Relaxed structures from a DFT study of Cd on Zn's site at the threading edge (a-type) dislocation in ZnO (P63mc)

They can include metastable forms and reference structures, such as a clean host or a free molecule. Learned potentials proposed many of the starting structures, and made any amorphous part.

The defect in the perfect supercell (CdO336Zn335, charge -2), relaxed in r2SCAN:
672
Lattice="17.7938 -19.6126 0 21.0291 19.6126 0 0 0 10.4225" pbc="T T T"
O 16.177 -14.936 1.966
O 19.411 -14.936 1.966
O 22.651 -14.94 1.962
O 11.32 -12.14 1.965
O 14.551 -12.134 1.966
O 17.794 -12.135 1.96
O 21.037 -12.133 1.966
O 24.268 -12.139 1.966
O 9.704 -9.339 1.966
O 12.937 -9.335 1.966
O 16.175 -9.335 1.964
O 19.413 -9.335 1.964
O 22.651 -9.334 1.966
O 25.884 -9.338 1.966
O 8.088 -6.539 1.965
O 11.322 -6.535 1.966
O 14.558 -6.535 1.966
O 17.794 -6.535 1.966
O 21.03 -6.535 1.966
O 24.266 -6.535 1.967
O 27.5 -6.538 1.967
O 30.734 -6.54 1.966
O 6.472 -3.739 1.964
O 9.706 -3.736 1.965
O 12.941 -3.735 1.966
O 16.177 -3.734 1.967
O 19.412 -3.734 1.967
O 22.647 -3.734 1.967
O 25.882 -3.735 1.967
O 29.116 -3.737 1.966
O 32.35 -3.739 1.964
O 1.623 -0.937 1.966
O 4.858 -0.937 1.96
O 8.091 -0.934 1.964
O 11.326 -0.934 1.966
O 14.56 -0.933 1.967
O 17.794 -0.933 1.968
O 21.029 -0.933 1.968
O 24.263 -0.934 1.968
O 27.497 -0.934 1.966
O 30.731 -0.935 1.964
O 33.965 -0.938 1.96
O 37.199 -0.937 1.966
O 3.24 1.864 1.966
O 6.48 1.871 1.966
O 9.712 1.869 1.966
O 12.945 1.868 1.967
O 16.178 1.868 1.968
O 19.411 1.868 1.968
O 22.645 1.868 1.968
O 25.878 1.868 1.967
O 29.11 1.869 1.966
O 32.342 1.87 1.966
O 35.582 1.863 1.966
O 8.092 4.672 1.966
O 11.326 4.67 1.967
O 14.56 4.669 1.968
O 17.794 4.669 1.968
O 21.028 4.669 1.968
O 24.262 4.669 1.968
O 27.496 4.67 1.967
O 30.731 4.67 1.966
O 33.966 4.672 1.962
O 9.708 7.472 1.967
O 12.942 7.47 1.967
O 16.177 7.469 1.968
O 19.411 7.469 1.968
O 22.646 7.469 1.968
O 25.88 7.47 1.967
O 29.115 7.471 1.966
O 11.324 10.273 1.967
O 14.558 10.269 1.967
O 17.794 10.27 1.967
O 21.028 10.269 1.967
O 24.263 10.27 1.966
O 27.499 10.27 1.966
O 16.174 13.068 1.966
O 19.411 13.07 1.966
O 22.646 13.07 1.966
O 25.883 13.069 1.966
O 17.791 15.866 1.966
O 21.029 15.871 1.962
O 24.266 15.866 1.966
O 17.793 -17.745 2.151
Zn 14.557 -15.876 2.582
Zn 21.031 -15.876 2.582
Zn 17.794 -15.846 2.636
Zn 12.937 -13.074 2.593
Zn 16.173 -13.062 2.587
Zn 19.415 -13.062 2.587
Zn 22.65 -13.073 2.593
Zn 11.322 -10.272 2.593
Zn 14.556 -10.266 2.593
Zn 17.794 -10.268 2.59
Zn 21.032 -10.265 2.593
Zn 24.266 -10.272 2.593
Zn 27.5 -10.273 2.594
Zn 9.706 -7.472 2.593
Zn 12.94 -7.467 2.593
Zn 16.176 -7.468 2.592
Zn 19.412 -7.468 2.593
Zn 22.648 -7.467 2.594
Zn 25.882 -7.471 2.594
Zn 29.116 -7.473 2.594
Zn 4.857 -4.676 2.593
Zn 8.09 -4.671 2.592
Zn 11.324 -4.668 2.593
Zn 14.559 -4.668 2.594
Zn 17.794 -4.668 2.594
Zn 21.029 -4.668 2.594
Zn 24.264 -4.668 2.595
Zn 27.498 -4.67 2.594
Zn 30.732 -4.672 2.593
Zn 3.244 -1.877 2.587
Zn 6.475 -1.87 2.59
Zn 9.708 -1.868 2.593
Zn 12.943 -1.867 2.594
Zn 16.177 -1.867 2.595
Zn 19.411 -1.867 2.595
Zn 22.646 -1.867 2.595
Zn 25.88 -1.868 2.595
Zn 29.114 -1.869 2.593
Zn 32.348 -1.871 2.59
Zn 35.578 -1.878 2.587
Zn 1.644 0.918 2.636
Zn 4.865 0.93 2.587
Zn 8.096 0.933 2.593
Zn 11.328 0.933 2.594
Zn 14.561 0.934 2.595
Zn 17.794 0.934 2.596
Zn 21.028 0.934 2.596
Zn 24.262 0.934 2.595
Zn 27.495 0.933 2.595
Zn 30.727 0.932 2.593
Zn 33.958 0.93 2.587
Zn 37.178 0.918 2.636
Zn 6.473 3.739 2.593
Zn 9.708 3.736 2.594
Zn 12.943 3.736 2.595
Zn 16.177 3.735 2.596
Zn 19.411 3.735 2.596
Zn 22.646 3.735 2.596
Zn 25.88 3.736 2.595
Zn 29.114 3.736 2.594
Zn 32.349 3.738 2.593
Zn 8.09 6.539 2.594
Zn 11.324 6.537 2.595
Zn 14.559 6.536 2.595
Zn 17.794 6.536 2.596
Zn 21.029 6.536 2.595
Zn 24.263 6.536 2.595
Zn 27.498 6.537 2.594
Zn 30.733 6.538 2.593
Zn 12.94 9.337 2.595
Zn 16.176 9.337 2.595
Zn 19.411 9.337 2.595
Zn 22.646 9.337 2.595
Zn 25.881 9.337 2.594
Zn 29.117 9.338 2.594
Zn 14.556 12.137 2.594
Zn 17.793 12.137 2.594
Zn 21.029 12.137 2.594
Zn 24.264 12.138 2.593
Zn 27.501 12.137 2.594
Zn 16.171 14.936 2.593
Zn 19.412 14.938 2.593
Zn 22.645 14.938 2.593
Zn 21.029 17.742 2.582
O 14.551 -15.873 4.56
O 17.794 -15.862 4.614
O 21.036 -15.872 4.56
O 12.938 -13.073 4.571
O 16.173 -13.063 4.564
O 19.414 -13.063 4.564
O 22.649 -13.072 4.571
O 11.322 -10.272 4.571
O 14.556 -10.266 4.57
O 17.794 -10.268 4.568
O 21.031 -10.266 4.57
O 24.266 -10.271 4.571
O 27.5 -10.273 4.572
O 9.706 -7.471 4.571
O 12.94 -7.468 4.571
O 16.176 -7.468 4.57
O 19.412 -7.467 4.571
O 22.648 -7.467 4.572
O 25.882 -7.47 4.572
O 29.116 -7.473 4.572
O 4.857 -4.676 4.57
O 8.09 -4.671 4.57
O 11.324 -4.668 4.571
O 14.559 -4.668 4.572
O 17.794 -4.667 4.572
O 21.029 -4.667 4.572
O 24.264 -4.668 4.573
O 27.498 -4.67 4.572
O 30.732 -4.672 4.571
O 3.244 -1.876 4.564
O 6.474 -1.87 4.568
O 9.709 -1.868 4.57
O 12.943 -1.867 4.572
O 16.177 -1.867 4.573
O 19.411 -1.867 4.573
O 22.646 -1.867 4.573
O 25.88 -1.867 4.573
O 29.114 -1.869 4.571
O 32.348 -1.871 4.569
O 35.579 -1.877 4.564
O 1.631 0.926 4.614
O 4.864 0.931 4.564
O 8.095 0.933 4.57
O 11.328 0.934 4.572
O 14.561 0.934 4.573
O 17.794 0.934 4.574
O 21.028 0.934 4.574
O 24.262 0.934 4.573
O 27.495 0.933 4.572
O 30.727 0.932 4.57
O 33.958 0.93 4.564
O 37.192 0.926 4.614
O 6.474 3.737 4.571
O 9.708 3.736 4.572
O 12.942 3.736 4.573
O 16.177 3.735 4.574
O 19.411 3.735 4.574
O 22.645 3.735 4.574
O 25.88 3.736 4.573
O 29.114 3.736 4.572
O 32.349 3.737 4.571
O 8.09 6.539 4.572
O 11.324 6.537 4.573
O 14.559 6.537 4.573
O 17.794 6.536 4.574
O 21.028 6.536 4.574
O 24.263 6.537 4.573
O 27.498 6.537 4.572
O 30.733 6.538 4.571
O 12.94 9.337 4.573
O 16.176 9.337 4.573
O 19.411 9.337 4.573
O 22.646 9.337 4.573
O 25.881 9.338 4.572
O 29.117 9.338 4.572
O 14.556 12.137 4.572
O 17.793 12.138 4.572
O 21.029 12.138 4.572
O 24.265 12.138 4.571
O 27.501 12.138 4.571
O 16.171 14.936 4.57
O 19.411 14.938 4.571
O 22.647 14.938 4.571
O 21.029 17.736 4.56
Zn 17.794 -17.745 5.202
Zn 16.159 -14.929 5.193
Zn 19.429 -14.929 5.193
Zn 22.651 -14.94 5.199
Zn 11.321 -12.139 5.198
Zn 14.554 -12.134 5.195
Zn 17.794 -12.137 5.196
Zn 21.033 -12.134 5.195
Zn 24.267 -12.139 5.199
Zn 9.705 -9.339 5.199
Zn 12.938 -9.335 5.198
Zn 16.176 -9.336 5.197
Zn 19.412 -9.336 5.197
Zn 22.65 -9.335 5.198
Zn 25.883 -9.338 5.2
Zn 8.088 -6.538 5.198
Zn 11.322 -6.536 5.199
Zn 14.558 -6.535 5.199
Zn 17.794 -6.535 5.199
Zn 21.029 -6.535 5.199
Zn 24.266 -6.535 5.2
Zn 27.5 -6.537 5.2
Zn 30.734 -6.539 5.199
Zn 6.472 -3.737 5.197
Zn 9.706 -3.735 5.198
Zn 12.941 -3.735 5.199
Zn 16.177 -3.735 5.2
Zn 19.412 -3.735 5.2
Zn 22.647 -3.735 5.2
Zn 25.882 -3.735 5.2
Zn 29.116 -3.736 5.199
Zn 32.35 -3.738 5.197
Zn 1.62 -0.956 5.193
Zn 37.202 -0.956 5.193
Zn 4.856 -0.936 5.196
Zn 8.09 -0.935 5.197
Zn 11.325 -0.934 5.199
Zn 14.56 -0.934 5.2
Zn 17.794 -0.933 5.201
Zn 21.029 -0.933 5.201
Zn 24.263 -0.934 5.2
Zn 27.498 -0.934 5.199
Zn 30.732 -0.936 5.197
Zn 33.966 -0.936 5.196
Zn 3.255 1.876 5.193
Zn 6.478 1.869 5.196
Zn 9.711 1.868 5.199
Zn 12.944 1.868 5.2
Zn 16.177 1.868 5.201
Zn 19.411 1.868 5.201
Zn 22.645 1.868 5.201
Zn 25.879 1.868 5.2
Zn 29.112 1.868 5.199
Zn 32.344 1.868 5.196
Zn 35.567 1.876 5.193
Zn 8.091 4.671 5.199
Zn 11.325 4.67 5.2
Zn 14.56 4.669 5.201
Zn 17.794 4.669 5.201
Zn 21.028 4.669 5.201
Zn 24.263 4.669 5.201
Zn 27.497 4.67 5.2
Zn 30.732 4.67 5.199
Zn 33.965 4.672 5.199
Zn 9.707 7.472 5.2
Zn 12.942 7.47 5.2
Zn 16.176 7.47 5.201
Zn 19.411 7.47 5.201
Zn 22.646 7.47 5.201
Zn 25.881 7.47 5.2
Zn 29.116 7.471 5.199
Zn 11.324 10.273 5.2
Zn 14.558 10.27 5.2
Zn 17.793 10.271 5.2
Zn 21.029 10.271 5.2
Zn 24.264 10.271 5.2
Zn 27.499 10.271 5.199
Zn 16.174 13.07 5.199
Zn 19.411 13.071 5.199
Zn 22.647 13.071 5.199
Zn 25.883 13.07 5.198
Zn 17.79 15.869 5.196
Zn 21.029 15.871 5.199
Zn 24.268 15.869 5.195
O 17.794 -17.745 7.207
O 16.153 -14.926 7.166
O 19.434 -14.926 7.166
O 22.653 -14.939 7.178
O 11.319 -12.138 7.176
O 14.551 -12.131 7.172
O 17.794 -12.137 7.173
O 21.037 -12.131 7.173
O 24.269 -12.138 7.177
O 9.704 -9.339 7.177
O 12.936 -9.334 7.175
O 16.175 -9.335 7.175
O 19.412 -9.335 7.175
O 22.652 -9.333 7.176
O 25.884 -9.338 7.178
O 8.088 -6.539 7.176
O 11.322 -6.535 7.176
O 14.558 -6.535 7.176
O 17.794 -6.535 7.176
O 21.03 -6.535 7.177
O 24.266 -6.534 7.177
O 27.5 -6.537 7.178
O 30.734 -6.54 7.177
O 6.473 -3.738 7.175
O 9.706 -3.736 7.176
O 12.942 -3.735 7.177
O 16.177 -3.734 7.178
O 19.412 -3.734 7.178
O 22.647 -3.734 7.178
O 25.882 -3.735 7.178
O 29.116 -3.737 7.177
O 32.349 -3.739 7.175
O 1.62 -0.962 7.166
O 37.202 -0.962 7.166
O 4.856 -0.936 7.174
O 8.091 -0.935 7.175
O 11.326 -0.934 7.177
O 14.56 -0.934 7.178
O 17.794 -0.933 7.179
O 21.029 -0.933 7.179
O 24.263 -0.934 7.178
O 27.497 -0.934 7.177
O 30.731 -0.935 7.175
O 33.966 -0.937 7.174
O 3.261 1.879 7.166
O 6.482 1.87 7.173
O 9.713 1.869 7.176
O 12.945 1.868 7.178
O 16.178 1.868 7.179
O 19.411 1.868 7.179
O 22.645 1.868 7.179
O 25.878 1.868 7.178
O 29.11 1.869 7.176
O 32.34 1.869 7.173
O 35.562 1.879 7.166
O 8.093 4.672 7.177
O 11.327 4.67 7.178
O 14.56 4.669 7.179
O 17.794 4.669 7.179
O 21.028 4.668 7.179
O 24.262 4.669 7.179
O 27.496 4.67 7.178
O 30.729 4.671 7.176
O 33.963 4.673 7.178
O 9.708 7.472 7.178
O 12.942 7.47 7.178
O 16.177 7.469 7.179
O 19.411 7.469 7.179
O 22.646 7.469 7.179
O 25.88 7.47 7.178
O 29.114 7.471 7.177
O 11.324 10.273 7.178
O 14.558 10.269 7.178
O 17.793 10.269 7.178
O 21.028 10.269 7.178
O 24.264 10.269 7.178
O 27.499 10.27 7.177
O 16.174 13.067 7.176
O 19.41 13.069 7.177
O 22.647 13.069 7.177
O 25.883 13.068 7.176
O 17.789 15.865 7.173
O 21.029 15.868 7.178
O 24.268 15.865 7.173
Zn 14.553 -15.874 7.809
Zn 21.035 -15.873 7.809
Zn 17.794 -15.841 7.754
Zn 12.938 -13.071 7.802
Zn 16.171 -13.062 7.803
Zn 19.417 -13.062 7.803
Zn 22.649 -13.07 7.802
Zn 11.322 -10.271 7.804
Zn 14.556 -10.265 7.802
Zn 17.794 -10.268 7.802
Zn 21.032 -10.265 7.802
Zn 24.266 -10.271 7.804
Zn 27.5 -10.273 7.805
Zn 9.706 -7.471 7.804
Zn 12.94 -7.467 7.804
Zn 16.176 -7.468 7.804
Zn 19.412 -7.468 7.804
Zn 22.648 -7.467 7.804
Zn 25.882 -7.47 7.805
Zn 29.116 -7.473 7.805
Zn 4.858 -4.677 7.802
Zn 8.09 -4.671 7.803
Zn 11.324 -4.668 7.804
Zn 14.559 -4.668 7.805
Zn 17.794 -4.668 7.805
Zn 21.029 -4.668 7.806
Zn 24.264 -4.668 7.806
Zn 27.498 -4.67 7.805
Zn 30.732 -4.672 7.804
Zn 3.243 -1.879 7.803
Zn 6.474 -1.87 7.801
Zn 9.708 -1.868 7.804
Zn 12.943 -1.868 7.805
Zn 16.177 -1.867 7.806
Zn 19.411 -1.867 7.806
Zn 22.646 -1.867 7.806
Zn 25.88 -1.868 7.806
Zn 29.114 -1.869 7.804
Zn 32.348 -1.871 7.802
Zn 35.579 -1.88 7.803
Zn 1.648 0.916 7.754
Zn 4.867 0.932 7.803
Zn 8.096 0.933 7.802
Zn 11.328 0.933 7.805
Zn 14.561 0.934 7.806
Zn 17.794 0.934 7.807
Zn 21.028 0.934 7.807
Zn 24.262 0.934 7.806
Zn 27.495 0.933 7.805
Zn 30.726 0.932 7.802
Zn 33.956 0.932 7.803
Zn 37.174 0.916 7.754
Zn 6.476 3.736 7.802
Zn 9.709 3.736 7.805
Zn 12.943 3.735 7.806
Zn 16.177 3.735 7.807
Zn 19.411 3.735 7.807
Zn 22.645 3.735 7.807
Zn 25.88 3.735 7.806
Zn 29.114 3.736 7.804
Zn 32.347 3.735 7.802
Zn 8.09 6.539 7.804
Zn 11.324 6.537 7.805
Zn 14.559 6.536 7.806
Zn 17.794 6.536 7.807
Zn 21.029 6.536 7.807
Zn 24.263 6.536 7.806
Zn 27.498 6.537 7.805
Zn 30.733 6.538 7.804
Zn 12.94 9.337 7.806
Zn 16.175 9.337 7.806
Zn 19.411 9.337 7.806
Zn 22.646 9.337 7.805
Zn 25.882 9.337 7.805
Zn 29.117 9.338 7.804
Zn 14.556 12.137 7.805
Zn 17.792 12.137 7.805
Zn 21.029 12.137 7.804
Zn 24.265 12.137 7.804
Zn 27.502 12.137 7.804
Zn 16.171 14.935 7.802
Zn 19.409 14.937 7.802
Zn 22.649 14.938 7.802
Zn 21.029 17.737 7.809
O 17.794 -15.689 9.715
O 1.78 0.84 9.715
O 37.042 0.839 9.715
O 14.555 -15.875 9.789
O 21.032 -15.875 9.789
O 12.935 -13.07 9.78
O 22.653 -13.069 9.781
O 16.159 -13.027 9.778
O 19.429 -13.027 9.778
O 11.321 -10.271 9.782
O 14.551 -10.253 9.779
O 17.794 -10.256 9.779
O 21.037 -10.252 9.78
O 24.267 -10.27 9.783
O 27.5 -10.273 9.783
O 9.707 -7.472 9.782
O 12.939 -7.463 9.782
O 16.176 -7.463 9.782
O 19.413 -7.463 9.782
O 22.65 -7.462 9.782
O 25.882 -7.47 9.783
O 29.115 -7.474 9.783
O 4.866 -4.687 9.78
O 8.094 -4.674 9.781
O 11.325 -4.667 9.782
O 14.559 -4.666 9.783
O 17.794 -4.666 9.783
O 21.029 -4.665 9.783
O 24.264 -4.666 9.783
O 27.497 -4.67 9.783
O 30.728 -4.675 9.782
O 3.267 -1.907 9.778
O 6.484 -1.876 9.779
O 9.713 -1.869 9.782
O 12.944 -1.867 9.783
O 16.178 -1.866 9.784
O 19.412 -1.866 9.784
O 22.645 -1.866 9.784
O 25.878 -1.867 9.783
O 29.11 -1.871 9.782
O 32.338 -1.877 9.779
O 35.555 -1.908 9.778
O 4.903 0.926 9.778
O 8.11 0.932 9.78
O 11.333 0.933 9.782
O 14.563 0.934 9.784
O 17.795 0.934 9.785
O 21.028 0.934 9.785
O 24.26 0.934 9.784
O 27.489 0.933 9.783
O 30.713 0.931 9.78
O 33.919 0.925 9.778
O 6.478 3.739 9.781
O 9.71 3.737 9.783
O 12.944 3.736 9.784
O 16.177 3.735 9.785
O 19.411 3.735 9.785
O 22.645 3.735 9.785
O 25.879 3.736 9.784
O 29.112 3.737 9.783
O 32.344 3.738 9.781
O 8.092 6.54 9.782
O 11.325 6.537 9.784
O 14.559 6.536 9.784
O 17.794 6.536 9.785
O 21.028 6.536 9.785
O 24.263 6.536 9.784
O 27.497 6.537 9.783
O 30.731 6.539 9.782
O 12.939 9.336 9.784
O 16.175 9.336 9.784
O 19.411 9.336 9.784
O 22.646 9.336 9.784
O 25.881 9.337 9.783
O 29.117 9.337 9.782
O 14.553 12.133 9.783
O 17.792 12.135 9.783
O 21.029 12.135 9.782
O 24.265 12.135 9.783
O 27.504 12.134 9.782
O 16.162 14.925 9.78
O 19.41 14.933 9.781
O 22.647 14.934 9.781
O 21.029 17.74 9.789
Cd 17.794 -17.745 10.392
Zn 16.151 -14.89 10.409
Zn 19.437 -14.89 10.409
Zn 22.656 -14.937 10.407
Zn 11.317 -12.138 10.41
Zn 14.539 -12.116 10.411
Zn 17.794 -12.126 10.402
Zn 21.049 -12.115 10.411
Zn 24.271 -12.137 10.41
Zn 9.703 -9.339 10.41
Zn 12.933 -9.328 10.41
Zn 16.174 -9.331 10.408
Zn 19.414 -9.331 10.408
Zn 22.655 -9.328 10.411
Zn 25.885 -9.337 10.411
Zn 8.089 -6.54 10.41
Zn 11.321 -6.533 10.41
Zn 14.558 -6.533 10.41
Zn 17.794 -6.533 10.41
Zn 21.03 -6.533 10.41
Zn 24.268 -6.533 10.411
Zn 27.5 -6.537 10.411
Zn 30.733 -6.541 10.411
Zn 6.475 -3.741 10.408
Zn 9.707 -3.735 10.41
Zn 12.942 -3.734 10.411
Zn 16.177 -3.734 10.411
Zn 19.412 -3.734 10.411
Zn 22.647 -3.734 10.412
Zn 25.882 -3.734 10.411
Zn 29.114 -3.737 10.41
Zn 32.347 -3.742 10.408
Zn 1.65 -0.982 10.409
Zn 37.172 -0.983 10.409
Zn 4.865 -0.941 10.402
Zn 8.095 -0.935 10.408
Zn 11.327 -0.934 10.41
Zn 14.561 -0.933 10.412
Zn 17.794 -0.933 10.412
Zn 21.029 -0.933 10.412
Zn 24.262 -0.933 10.412
Zn 27.496 -0.934 10.411
Zn 30.727 -0.936 10.408
Zn 33.957 -0.942 10.402
Zn 3.293 1.864 10.409
Zn 6.502 1.873 10.411
Zn 9.72 1.87 10.411
Zn 12.947 1.869 10.412
Zn 16.179 1.868 10.413
Zn 19.411 1.868 10.413
Zn 22.644 1.868 10.413
Zn 25.875 1.869 10.412
Zn 29.103 1.87 10.411
Zn 32.321 1.872 10.411
Zn 35.529 1.863 10.409
Zn 8.095 4.673 10.41
Zn 11.327 4.67 10.411
Zn 14.56 4.669 10.412
Zn 17.794 4.669 10.413
Zn 21.028 4.669 10.413
Zn 24.262 4.669 10.412
Zn 27.495 4.67 10.411
Zn 30.728 4.672 10.41
Zn 33.96 4.675 10.407
Zn 9.709 7.473 10.411
Zn 12.942 7.47 10.412
Zn 16.177 7.469 10.412
Zn 19.411 7.469 10.412
Zn 22.645 7.469 10.412
Zn 25.88 7.47 10.412
Zn 29.114 7.471 10.411
Zn 11.324 10.272 10.411
Zn 14.557 10.267 10.412
Zn 17.793 10.268 10.412
Zn 21.028 10.268 10.411
Zn 24.263 10.269 10.411
Zn 27.5 10.268 10.411
Zn 16.171 13.061 10.411
Zn 19.411 13.066 10.41
Zn 22.646 13.067 10.41
Zn 25.886 13.062 10.411
Zn 17.782 15.846 10.411
Zn 24.275 15.847 10.411
Zn 21.029 15.865 10.407
